{"formula": "Fe4Pt3Pd2", "sg": "C2/m", "xc": "PBEsol", "volume [Å³ per atom]": 14}
{"formula": "tetragonal LaNi4Zn2", "sg": "No. 139", "case": "neutral La_Zn defect, 28 atoms/cell", "xc": "PBEsol", "density of states within about 0.4 eV of the Fermi level [states/eV per atom]": 0.785}
{"formula": "B2 RuSi", "xc": "LDA", "density of states within about 0.4 eV of the Fermi level [states/eV per atom]": 0.151}
{"formula": "orthorhombic Al2Ga2InN5", "sg": "No. 44", "xc": "DD-r2SCANH", "theoretical widest gap near the Fermi level [eV]": 3.599, "theoretical gap between filled and empty levels [eV]": 3.599}
{"formula": "tetragonal Ge2LaO8Ta", "sg": "No. 82", "case": "Al_Ge defect (site 1 of 2), 1 out of 4", "xc": "PET-OMat-S (machine-learned potential)", "substitution energy [eV]": -1.6}
{"formula": "triclinic MoTa12W5", "sg": "No. 2", "case": "two solute atoms near each other", "xc": "HSE03", "remark": "doubtful: it includes the strain energy of another functional's geometry", "interaction energy of the pair (negative for attraction) [eV]": 0.003}
{"formula": "SrCu2SiS4", "sg": "I-42m", "xc": "PBEsol", "volume [Å³ per atom]": 19}
{"formula": "FeB-type SiTi", "sg": "No. 62", "case": "Pt_Si defect, 1 out of 16", "xc": "r2SCAN", "density of states within about 0.4 eV of the Fermi level [states/eV per atom]": 0.482}
{"formula": "cubic Ca4FH7", "sg": "No. 215", "xc": "r2SCAN", "volume [Å³ per atom]": 13}
{"formula": "monoclinic Al2GeMgO6", "sg": "No. 15", "case": "(110) surface, 12.5-Å-thick slab", "xc": "PBEsol", "mean distance to the nearest neighbour [Å]": 1.781, "distance between the film's outermost nuclei [Å]": 12.05, "shortest distance between two atoms [Å]": 1.683}
{"formula": "hexagonal ordered Hf0.75Zr0.25N", "sg": "No. 194", "xc": "r2SCAN", "density of states within about 0.4 eV of the Fermi level [states/eV per atom]": 0.238}
{"formula": "trigonal AgCuIrMg3Y3", "sg": "No. 143", "case": "neutral Ag_Mg defect, supercell size: 27 atoms, reference: pure elements", "xc": "HSE06", "remark": "doubtful: it includes the strain energy of another functional's geometry", "defect formation energy [eV]": 0.0}